DFT results

TiIrCuAl (F-43m) by BLYP -> enthalpy of formation -0.72 eV per atom
Fr2MgZnI6 (P-3m1) by r2SCAN+SOC -> volume per atom 42.0 A^3/atom
tetragonal CaAl2Te4 (P4/nbm), biaxially strained by -1% in the (001) plane by r²SCAN (remark: without LO-TO splitting) -> highest-frequency Γ mode without LO–TO splitting 372 cm^-1
tetragonal hafnium(IV) oxide (P4_2/nmc), uniaxial strain ∥ [110]: +2% by PBEsol -> computed band gap E_g 4.43 eV [measured: unstrained HfO2 (monoclinic, P21/c): band gap = 5.7 eV]
tetragonal CoNiGa2 (P4/mmm) by LDA -> enthalpy of formation -0.35 eV per atom
tetragonal Sr2MnO2Cl2 (I4/mmm), uniaxial strain ∥ [001]: -0.8% by PBEsol (remark: without LO-TO splitting) -> highest-frequency Γ mode without LO–TO splitting 508 cm^-1
tetragonal CaPdAlSi2 (I-4m2), biaxially strained by +3.6% in the (100) plane, cell otherwise fixed by r2SCAN+SOC -> electronic DOS in a window of about ±0.2 eV centered on the Fermi energy 0.211 states/eV per atom, energy relative to the unstrained structure 32.60 meV atom⁻¹, average in-plane stress (tensile positive) 7.584 GPa
monoclinic Ta4NbW (C2/m), biaxially strained by +1.6% in the (010) plane, cell otherwise fixed by HSE06 -> electronic DOS in a window of about ±0.2 eV centered on the Fermi energy 0.925 states/eV per atom, energy relative to the unstrained structure 13.29 meV atom⁻¹, average in-plane stress (tensile positive) 7.333 GPa
tetragonal Sr2STe (P4/nmm) by PBEsol (remark: doubtful: two programs disagree under PBEsol) -> signed birefringence (n_ε − n_ω) -0.033
Zr4CdGa (I422), +2% uniaxial strain along [110], other dimensions held by HSEsol+SOC -> computed band gap E_g 0.00 eV
monoclinic Sr2YAlAg2Se6 (Cm) by SevenNet-l3i5 (machine-learned potential) -> lowest ω_opt(Γ) (< 0 if imaginary) 14.86 cm^-1
cubic argon (Pm-3n), at a pressure of 3 GPa by HSE06+D3 -> volume per atom 29.5 A^3/atom
tetragonal InBSb2 (P-4m2), uniaxial strain ∥ [100]: +2% by HSE06 -> volume per atom 25.8 A^3/atom
WRh2 (Cmcm) by LDA -> enthalpy of formation -0.24 eV per atom
monoclinic CdZnTe2 (Cm) by PBEsol -> max. Γ phonon freq. (computed cell) 179.4 cm^-1
NbAu (Pmma) by OFR2 -> enthalpy of formation -0.15 eV per atom